Computed values

formula	symmetry	system	method	remark	result
IrAl	Pm-3m, No. 221	freestanding (110) thin film (t = 0.42 nm), 2 ML, T = 300 K, I ∥ [1-10]	r²SCAN	not checked against measurements	ballistic conductance per unit width for a Fermi level shift of -0.2 eV 7.14 G₀/nm; ballistic conductance per unit width for a Fermi level shift of -0.1 eV 7.46 G₀/nm; ballistic conductance per unit width for a Fermi level shift of +0.1 eV 7.66 G₀/nm; ballistic conductance per unit width for a Fermi level shift of +0.2 eV 7.21 G₀/nm
Ir	Fm-3m, No. 225	freestanding (100) thin film (t = 0.19 nm), conduction along [001] at 300 K, thickness of 1 atomic plane	r²SCAN	not checked against measurements; the relaxation wasn't fully converged; magnetic here, unlike the bulk, perhaps spuriously; functionals differ widely on its moments	ballistic conductance per unit width for a Fermi level shift of -0.2 eV 7.65 G₀/nm; ballistic conductance per unit width for a Fermi level shift of -0.1 eV 7.61 G₀/nm; ballistic conductance per unit width for a Fermi level shift of +0.1 eV 7.25 G₀/nm; ballistic conductance per unit width for a Fermi level shift of +0.2 eV 6.99 G₀/nm
MoSi2	I4/mmm	free-standing 1.13 nm thick (110) film, 5 atomic layers, with 5.6 H atoms/nm² adsorbed in an ordered layer on the top face, 300 K, current along [1-10]	RPBE on rescaled r2SCAN geometries	not checked against measurements	width-normalised Sharvin conductance GSh/W 4.43 G₀/nm; ballistic conductance per unit cross-sectional area 0.300 ×10¹⁵ S/m²; (G_bal/A)/(G_bal/A)_bulk 2.59; relative conductivity σ/σ_bulk (constant-τ approximation, same τ for both) 2.02; ballistic conductance normalized to the clean-film value in the same crystallographic direction 0.782
PtAl	P2_13, No. 198	freestanding (100) thin film (t = 1.71 nm), thickness: 14 atomic layers, termination on both faces: Al/Pt cut 0.92 Å above the next Al/Pt layer, temperature: 300 K, current direction: less conductive in-plane <100>	RPBE on rescaled r2SCAN geometries	not checked against measurements	width-normalised Sharvin conductance GSh/W 4.95 G₀/nm; ballistic conductance per unit cross-sectional area 0.222 ×10¹⁵ S/m²; (G_bal/A)/(G_bal/A)_bulk 0.956; relative conductivity σ/σ_bulk (constant-τ approximation, same τ for both) 0.896
Ru	P63/mmc	free-standing 0.27 nm thick (11-20) film, 2 atomic layers, 300 K, current along [0001]	PBEsol + non-self-consistent spin-orbit coupling on rescaled r2SCAN geometries	not checked against measurements; functionals differ widely on its moments	ballistic conductance per unit width for a Fermi level shift of -0.2 eV 3.60 G₀/nm; ballistic conductance per unit width for a Fermi level shift of -0.1 eV 3.72 G₀/nm; ballistic conductance per unit width for a Fermi level shift of +0.1 eV 3.53 G₀/nm; ballistic conductance per unit width for a Fermi level shift of +0.2 eV 3.15 G₀/nm
W	Im-3m	free-standing 0.22 nm thick (110) film, 1 atomic layer, 300 K, current along [001]	RPBE on rescaled r2SCAN geometries	not checked against measurements	ballistic conductance per unit width for a Fermi level shift of -0.2 eV 9.56 G₀/nm; ballistic conductance per unit width for a Fermi level shift of -0.1 eV 9.82 G₀/nm; ballistic conductance per unit width for a Fermi level shift of +0.1 eV 9.49 G₀/nm; ballistic conductance per unit width for a Fermi level shift of +0.2 eV 9.42 G₀/nm
CoSi	P2_13, No. 198	freestanding (100) thin film (t = 0.66 nm), thickness: 12 atomic layers, termination on both faces: Co/Si cut 1.32 Å above the next Co/Si layer, temperature: 300 K, current direction: less conductive in-plane <100>	r²SCAN	not checked against measurements; magnetic here, unlike the bulk, perhaps spuriously; functionals differ widely on its moments	width-normalised Sharvin conductance GSh/W 2.48 G₀/nm; ballistic conductance per unit cross-sectional area 0.292 ×10¹⁵ S/m²; (G_bal/A)/(G_bal/A)_bulk 4.45; relative conductivity σ/σ_bulk (constant-τ approximation, same τ for both) 6.49; ratio of majority-spin to total ballistic conductance 50 %
WC	P-6m2, No. 187	freestanding (11-20) thin film (t = 1.17 nm), 8 ML, T = 300 K, I ∥ [1-100]	r²SCAN	not checked against measurements; magnetic here, unlike the bulk, perhaps spuriously; functionals differ widely on its moments	width-normalised Sharvin conductance GSh/W 4.22 G₀/nm; ballistic conductance per unit cross-sectional area 0.280 ×10¹⁵ S/m²; (G_bal/A)/(G_bal/A)_bulk 1.06; relative conductivity σ/σ_bulk (constant-τ approximation, same τ for both) 0.796; ratio of majority-spin to total ballistic conductance 56 %